DFT results

PET-OMat-S (machine-learned potential) predicts that the (001) surface of Ag2Cu5 (I4/mmm) (11.9 Å film) has a surface energy σ of 0.8 J/m2.
HSE gives a (11-20) slab of Ti2AgAl3 intermetallic (No. 156) (slab thickness = 7.3 Å) (remark: doubtful: it includes the strain energy of another functional's geometry) a surface energy σ of 1.4 J/m2.
LDA gives a (010) slab of Cd3 S3 Te1 Zn1 (No. 8) (slab thickness = 4.1 Å) (remark: doubtful: it includes the strain energy of another functional's geometry) a surface energy σ of 0.4 J/m2.
GGA-PBEsol gives a (001) slab of HfVGe (hafnium vanadium germanide) (No. 129) (slab thickness = 21.6 Å) a surface energy σ of 2.4 J/m2.
r²SCAN predicts that a (010) slab of Ta3Nb2C5 (tantalum niobium carbide) (No. 71) (slab thickness = 6.7 Å) has a surface energy σ of 1.6 J/m2.
r²SCAN predicts that a (110) slab of Ru2AuAl3 intermetallic (No. 123) (slab thickness = 10.9 Å) has a surface energy σ of 1.8 J/m2.
GGA-PBEsol predicts that a (101) slab of Sc4NbCo5 intermetallic (No. 123) (slab thickness = 12.1 Å) has a surface energy σ of 2.4 J/m2.
HSE gives a (110) slab of Ti4VPd3 intermetallic (No. 123) (slab thickness = 6.1 Å) (remark: doubtful: it includes the strain energy of another functional's geometry) a surface energy σ of 1.9 J/m2.
r²SCAN predicts that a (100) slab of Cd1 Mg1 S1 Se1 (No. 31) (slab thickness = 10.4 Å) has a surface energy σ of 0.5 J/m2.
BEEF-vdW predicts that a (110) slab of HfPd2In intermetallic (No. 123) (slab thickness = 9.5 Å) (remark: doubtful: it includes the strain energy of another functional's geometry) has a surface energy σ of 1.1 J/m2.
r²SCAN gives a (11-20) slab of Mg2 Se2 Te3 Zn3 (No. 160) (slab thickness = 4.3 Å) a surface energy σ of 0.3 J/m2.
HISS gives a (110) slab of Sn2Zr3Se8 (tin zirconium selenide) (No. 12) (slab thickness = 6.7 Å) (remark: doubtful: it includes the strain energy of another functional's geometry) a surface energy σ of 0.4 J/m2.
r²SCAN predicts that a (110) slab of Hf4MoPd intermetallic (No. 123) (slab thickness = 9.4 Å) has a surface energy σ of 1.9 J/m2.
r²SCAN predicts that a (100) slab of TiCoGe2 (titanium cobalt germanide) (No. 129) (slab thickness = 9.2 Å) has a surface energy σ of 1.8 J/m2.
r²SCAN gives a (10-10) slab of Ba2Cu6P3 (barium copper phosphide) (No. 189) (slab thickness = 20.0 Å) (remark: doubtful: the cells may differ in a second way, such as a distortion that only some of them made, so their differences needn't come from the stated change) a surface energy σ of 0.6 J/m2.
HSEsol gives a (001) slab of FeZn2 intermetallic (No. 141) (slab thickness = 16.3 Å) (remark: doubtful: it includes the strain energy of another functional's geometry) a surface energy σ of 1.9 J/m2.